First-principles data

According to HSE06+D4, orthorhombic AsIn6P2Sb3 in No. 25 (remark: doubtful: it includes the strain energy of another functional's geometry) has an energy of mixing from In3PAs2 and In3PSb2 in the Pmm2 structure of 15.30 meV/atom.

At the AM05 level, monoclinic As3In6P2Sb in No. 6 (remark: doubtful: it includes the strain energy of another functional's geometry) shows an energy of mixing from In3PAs2 and In3PSb2 in the Pmm2 structure of 6.538 meV/atom.